DFT results

According to DFT (PBEsol), ordered AlP0.875As0.125 (P3m1, No. 156) has a ΔE_f of -0.6 eV/atom.

At the RPA@r2SCAN level, In3BN2P2 (P-4m2, No. 115) shows a ΔE_f of 0.0 eV/atom.

At the DFT (PBEsol) level, LiSrCuF6 (P312, No. 149) shows a ΔE_f of -2.6 eV/atom.

At the r2SCAN meta-GGA level, RbLiH2Cl4 (I422, No. 97) shows a ΔE_f of -1.3 eV/atom.

At the r2SCAN+D3(BJ)-ATM level, Ag2CdI4 (silver cadmium iodide) (P-42m, No. 111) shows a ΔE_f of -0.7 eV/atom.

At the TM level, KTlAgTaSe4 (I222, No. 23) shows a ΔE_f of -0.7 eV/atom.

At the r2SCAN meta-GGA level, SrCaMg4Si2Sn2 (Amm2, No. 38) shows a ΔE_f of -0.4 eV/atom.

According to MACE-MPA-0 (machine-learned potential), ScTaP2 (R-3m) has a ΔE_f of -1.1 eV/atom.

According to DFT-LDA, Cd6Se3Te2S (P31m, No. 157) has a ΔE_f of -0.5 eV/atom.

According to optB88-vdW, Ti3Pb (P63/mmc, No. 194) has a ΔE_f of 0.0 eV/atom.

At the vdW-DF-C09 level, CaLaCdCu (F-43m) shows a ΔE_f of -0.2 eV/atom.

According to BEEF-vdW, MgYNO (Pmc21) has a ΔE_f of -2.1 eV/atom.